Simulation summary

baddeleyite-type TiO2 (P21/c), interstitial Ag by the study of a defect (r2SCAN, against HSE06's band edges) => E$_{form}$ (mid-gap Fermi level, growth conditions favoring the defect) 4.63 eV, mid-gap formation enthalpy ΔH$_{f}$ of the Ag interstitial (Δμ_Ag = 0 relative to the element) 4.63 eV